{"compound": "thermal ALD of WSi2 on Si-terminated tetragonal WSi2(112) from WO2Cl2, then SiH3CH3", "system": "doses: 10 Pa for 2 s then 100 Pa for 10 s, with 5 s purges", "method": "a mean-field microkinetic model on RPBE//rev-vdW-DF2 (worse than guessing on published processes)", "remark": "this model missed its lab check; some by-products' volatility is assumed; saturation is unsure, as dense layers rebuild the surface; no growth of WSi2, with solid SiO2 favoured; that may be false, as this functional puts deposition too far uphill", "net Si growth per cycle (200 °C) [atoms/nm²]": 0.00, "net W growth per cycle (200 °C) [atoms/nm²]": 0.00}
{"compound": "thermal ALD of TiSi2 on Si-terminated C54-TiSi2(111) from Ti(CH3)2Cp2, then Si2Cl6, then H2", "system": "doses: 10 Pa for 2 s then 100 Pa for 10 s then 100 Pa for 10 s, with 5 s purges", "method": "a mean-field microkinetic model on optB88-vdW//rev-vdW-DF2 (worse than guessing on published processes)", "remark": "this model missed its lab check; the model has no sink for the precursor's carbon, so any that stays limits growth; saturation is unsure, as dense layers rebuild the surface; no growth of TiSi2, with solid C favoured; that may be false, as this functional puts deposition too far uphill", "net Si growth per cycle (100 °C) [atoms/nm²]": 0.00, "net Ti growth per cycle (100 °C) [atoms/nm²]": 0.00}
{"compound": "TaSi₂ film grown by thermal ALD from sequential TaI₅ and SiH₃Cl exposures, in that order, on Si-terminated TaSi₂(10-12)", "system": "doses: 10 Pa for 2 s then 100 Pa for 10 s, with 5 s purges", "method": "a mean-field microkinetic model on rev-vdW-DF2 (worse than guessing on published processes)", "remark": "this model missed its lab check; growth from the precursor alone may be false; whether it grows is reversed if a metal atom can join or leave the film with one halogen; saturation is unsure, as dense layers rebuild the surface; no growth of TaSi2; that may be false, as this functional puts deposition too far uphill; the outcome rests on a by-product's vapour pressure, which is very unsure", "net Si growth per cycle (200 °C) [atoms/nm²]": 0.0071, "net Ta growth per cycle (200 °C) [atoms/nm²]": 0.00}